DFT results

Within DFT-r2SCAN, interstitial B near the interface of SiO2 on Si3N4 (1.1 Å into the amorphous Si3N4 from interface 2, bonded to 1 N + 2 O at charge +3, bonded to 1 N + 1 O + 1 Si at charge -1, Fermi level at the VBM of amorphous Si3N4, against α-rhombohedral B) (remark: one site in one model; includes a wider rearrangement of the stack; its rebonding leaves an atom further out short of a bond; not checked against measurements) is found to have an E^f (q = +3) of -0.22 eV.
CCO on the (100) surface of rhodium was studied in RPBE//rev-vdW-DF2 (remark: the same calculation in rev-vdW-DF2 missed its lab check), where its formation energy relative to CH4(g), H2O(g) and H2(g) equals 3.06 eV.
Within HSE06 (relaxed in HSE06), F on O's site in amorphous InGaZnO4 (cooled at 270 K/ps) (at an O site originally bonded to Ga at 1.90 Å, Ga at 2.04 Å, In at 2.12 Å, In at 2.30 Å, Fermi level at the conduction band minimum, against ½F2 and ½O2) (remark: a learned potential made the glass; not checked against measurements; one site in one model; includes a lasting rearrangement of the glass) is found to have a defect formation energy E^f[X^q] for q = +1 of -0.90 eV.
Al(CH3)3Br adsorbed on Al-terminated Al3Ta(110) precovered with 8.6 C per nm² (1.4 nm² cell) was studied in optB88-vdW//rev-vdW-DF2 (remark: the same calculation in rev-vdW-DF2 missed its lab check on clean surfaces; the surface itself rearranges; the layer rearranges into a lower form than its reference; may include a further rebuilding of the surface), where its formation energy ΔE_f with respect to solid aluminum and gaseous HBr, CH4 and H2 equals -1.66 eV and its ΔΔE_ads vs. clean surface (positive = weaker binding) equals -0.86 eV.
Within rev-vdW-DF2, c-CH(O)CHCHCHCHCH/W(110) (remark: this method missed its lab check) is found to have a formation energy relative to H2O(g), CH4(g) and H2(g) of 3.80 eV.
Within DFT-HSE06, V_Ge near the SiO2/Si0.5Ge0.5(001) interface with Si0.5Ge0.5 coherently strained to Si (9.0 Å into the Si0.5Ge0.5 from interface 2, site bonded to 2 Ge + 2 Si, E_F at the Si0.5Ge0.5 VBM, vs. Ge) (remark: one site in one model; a nearby site is lower; a lower state of another sort isn't counted; not converged with the cell's size; not checked against measurements) is found to have an E^f (q = -2) of 3.98 eV.
a-La2O3/a-HfO2 interface with a nearby oxygen vacancy (at a depth of 2.3 Å in amorphous HfO2 from interface 1, 3-fold coordinated by Hf, E_F = E_VBM of a-La2O3, relative to molecular O2) was studied in DFT-HSE06 (remark: one site in one model; not converged with the cell's size; a lower structure may be missing; not checked against measurements), where its E^f (q = +2) equals -1.18 eV.
Within optB88-vdW//rev-vdW-DF2, COOH(ads) on PF3-precovered Mo(110) with a PF3 areal density of 3.6 × 10^14 cm⁻² (in-plane cell area 1.12 nm²) (remark: the same calculation in rev-vdW-DF2 missed its lab check on clean surfaces) is found to have a formation energy relative to H2O(g), CH4(g) and H2(g) of 0.28 eV and a ΔΔE_ads vs. clean surface (positive = weaker binding) of -0.23 eV.
In on Si's site near the interface of amorphous SiO2 on amorphous InGaZnO4 (model 2) (1.6 Å into the amorphous SiO2 from interface 1, at a site bonded to 4 O, Fermi level at the VBM of amorphous InGaZnO4, against tetragonal In and Si) was studied in HISS (remark: one site in one model; a hybrid's energy for a metal is a doubtful reference; not checked against measurements), where its E^f (q = -1) equals 8.76 eV.
SiBr2CH3/ZrSi2(021) (c < a < b setting, Si-terminated) was studied in r²SCAN+rVV10//rev-vdW-DF2 (remark: the same calculation in rev-vdW-DF2 missed its lab check), where its ΔE_f [CH4(g)/SiH4(g)/HBr(g)/H2(g) reference] equals -2.81 eV.
Within optB88-vdW//rev-vdW-DF2, CH3CHCH3 adsorbate on Al/Cu-terminated θ-phase CuAl2(101) (remark: the same calculation in rev-vdW-DF2 missed its lab check) is found to have a formation energy ΔE_f with respect to gaseous CH4 and H2 of 1.46 eV.
Ni(CH2CHCH2) adsorbed on Si-terminated NiSi2(111) precovered with 7.8 Si per nm² (1.15 nm² cell) was studied in rev-vdW-DF2 (remark: this method missed its lab check on clean surfaces; the surface itself rearranges), where its formation energy w.r.t. Ni(s) + CH4(g) + H2(g) equals 1.78 eV and its ΔΔE_ads vs. clean surface (positive = weaker binding) equals 0.14 eV.
Within RPBE//rev-vdW-DF2, Ni(PF3)3 adsorbed on Al-terminated NiAl(100) (remark: the same calculation in rev-vdW-DF2 missed its lab check; some starts fell apart, so it may be short-lived) is found to have a formation energy ΔE_f with respect to solid nickel and gaseous HF, PH3 and H2 of -4.65 eV.
an H-occupied O vacancy in amorphous In-W oxide with In:W = 14:1 (mean over sites, E_F = E_CBM, vs. ½O2 and ½H2) was studied in HISS (remark: a learned potential made the glass; not checked against measurements; single trapped electrons weren't searched, and may be lower in hybrids; some of its traps are shallow in r2SCAN, and may ionise in a larger cell; at some sites another trap is over 1 eV lower), where its defect formation energy E^f[X^q] for q = -1 equals 4.94 eV.
Within optB88-vdW//rev-vdW-DF2, CH3CH2C* on Si-terminated HfSi(210) (cell axes b < c < a) (remark: the same calculation in rev-vdW-DF2 missed its lab check) is found to have a formation energy ΔE_f with respect to gaseous CH4 and H2 of 2.12 eV.
Within rev-vdW-DF2, Ti(N(CH3)2)Cl2 on Si/Ti-terminated Ti5Si3(0001) (remark: this method missed its lab check; the program warned about an electronic state) is found to have a formation energy w.r.t. Ti(s) + CH4(g) + NH3(g) + HCl(g) + H2(g) of -4.54 eV.
The neutral N vacancy (Vac_N) in VN (vanadium(III) nitride) [No. 187] was studied in DFT-r2SCAN (remark: not checked against measurements; may not be converged with the cell's size), where its formation energy with the chemical potential set by N2 equals 3.86 eV.
NH2 adsorbed on Ir(111) precovered with 1.2 (Cp) per nm² (1.61 nm² cell) was studied in optB88-vdW//rev-vdW-DF2 (remark: the same calculation in rev-vdW-DF2 missed its lab check on clean surfaces), where its formation energy ΔE_f with respect to gaseous NH3 and H2 equals -0.30 eV.
Within rev-vdW-DF2, atomic O adsorbed on Ru(10-15) precovered with 1.2 dmbd per nm² (1.69 nm² cell, dmbd: 2,3-dimethylbutadiene) (remark: this method missed its lab check on clean surfaces) is found to have a formation energy ΔE_f with respect to gaseous H2O and H2 of -0.87 eV.
Within HISS, interstitial H near the interface of amorphous SiO2 on β-Ga2O3(-201) (5.9 Å into the amorphous SiO2 from interface 2, bonded to 1 O at charge +1, bonded to 1 Si at charge -1, Fermi level at the VBM of β-Ga2O3, against H2 molecules) (remark: one site in one model; not checked against measurements) is found to have an E^f (q = 0) of 2.29 eV.
Within optB86b-vdW on r²SCAN geometries, the neutral Si vacancy (VSi) in RhSi (rhodium monosilicide) [No. 62] (chemical potentials bounded by the elemental phases or spontaneous vacancy formation, competing compounds not considered) (remark: not checked against measurements) is found to have a defect formation energy (Rh-rich) of 1.49 eV and a defect formation energy (Si-rich) of 3.06 eV.
an O vacancy near the SiO2/4H-SiC(1-100) interface (2.0 Å into the amorphous SiO2 from interface 1, at a site bonded to 2 Si, Fermi level at the VBM of 4H-SiC, against O2 molecules) was studied in DFT-r2SCAN (remark: one site in one model; a nearby site is lower; a lower state of another sort isn't counted; not checked against measurements), where its E^f (q = 0) equals 5.32 eV and its E^f (q = -2) equals 12.06 eV.
an O vacancy near the interface of Hf0.5Zr0.5O2/SiO2 on Si(001) (2.7 Å into the amorphous SiO2 from interface 2, the first interface of SiO2 with Hf0.5Zr0.5O2, at a site bonded to 2 Si, Fermi level at the VBM of Si, against O2 molecules) was studied in DFT-r2SCAN (remark: one site in one model; not checked against measurements), where its E^f (q = 0) equals 5.42 eV.
Within RPBE//rev-vdW-DF2, AlH(dmap) adsorbed on Al-terminated Ni2Al3(10-11) (dmap: 1-dimethylamino-2-propoxide) (remark: the same calculation in rev-vdW-DF2 missed its lab check) is found to have a formation energy w.r.t. Al(s) + CH4(g) + H2O(g) + NH3(g) + H2(g) of 4.07 eV.
Within DD-PBE0, substitutional Cl at the O site in a-InGaZnO with In:Ga:Zn = 1:4:1 (mean over sites, E_F = E_CBM, vs. ½Cl2 and ½O2) (remark: a learned potential made the glass; not checked against measurements) is found to have a defect formation energy E^f[X^q] for q = +1 of 2.81 eV.
Within HISS, interstitial O near the interface of amorphous Al2O3 on bixbyite In2O3(001) (7.5 Å into the bixbyite In2O3 from interface 1, bonded to 1 In + 2 O at charge +2, bonded to 4 In at charge -2, Fermi level at the VBM of bixbyite In2O3, against O2 molecules) (remark: one site in one model; not checked against measurements) is found to have an E^f (q = +1) of 0.08 eV and an E^f (q = 0) of 1.61 eV.
Within HISS, interstitial O near the SiO2/Si(111) interface (0.9 Å into the Si from interface 1, bonded to 2 Si at charge 0, Fermi level at the VBM of Si, against O2 molecules) (remark: one site in one model; the defect moves or rebonds away from this site; not checked against measurements) is found to have an E^f (q = 0) of -3.50 eV.
Zr(CH3C(CH2)CH3)F3 adsorbed on Al-terminated D023-ZrAl3(110) was studied in optB88-vdW//rev-vdW-DF2 (remark: the same calculation in rev-vdW-DF2 missed its lab check), where its formation energy ΔE_f with respect to solid zirconium and gaseous CH4, HF and H2 equals -4.48 eV.
Within r²SCAN+rVV10//rev-vdW-DF2, OH adsorbed on Ru/Si-terminated CsCl-type RuSi(110) precovered with 12.3 Si per nm² (in-plane cell area 0.97 nm²) (remark: the same calculation in rev-vdW-DF2 missed its lab check on clean surfaces) is found to have a formation energy ΔE_f with respect to gaseous H2O and H2 of -1.10 eV and a ΔΔE_ads vs. clean surface (positive = weaker binding) of -0.69 eV.
Al(CH3CH(CH2)CH3) adsorbed on Al/Cu-terminated η2-CuAl(001) (axes b < c < a) was studied in r²SCAN+rVV10//rev-vdW-DF2 (remark: the same calculation in rev-vdW-DF2 missed its lab check), where its formation energy w.r.t. Al(s) + CH4(g) + H2(g) equals 2.57 eV.
Within rev-vdW-DF2, adsorbed SiH3SiHSiH2 on Co/Si-terminated CoSi2(110) (remark: this method missed its lab check; some starts fell apart, so it may be short-lived) is found to have a formation energy ΔE_f with respect to gaseous SiH4 and H2 of -1.72 eV.
atomic Ni adsorbed on Ni/Si-terminated NiSi(010) (axes b < a < c) was studied in RPBE//rev-vdW-DF2 (remark: the same calculation in rev-vdW-DF2 missed its lab check), where its ΔE_form vs. Ni(s) equals -0.47 eV.